Calculated properties

W on Hf's site next to Y on Hf's site in monoclinic HfO2 in P21/c (charge -1, spin 1, about C1 symmetry, nucleus: Y with 7 O at 2.17 to 2.36 Å, part of the defect, 3.31 Å from the atom with the most spin) was studied in DD-PBE0 on HSE06 geometries, where its Voronoi spin population of the atom equals 0.001 electrons.

Within PBEsol on rescaled r2SCAN geometries, cleavage on the (10-10) plane of SiO2 (silica) in P3121 (α-quartz structure, cleaved between atomic planes 0.61 Å apart, Si-terminated on one side and O-terminated on the other) (remark: not checked against measurements) is found to have a maximum traction under rigid separation (estimated at the r2SCAN peak-traction opening) of 53.3 GPa.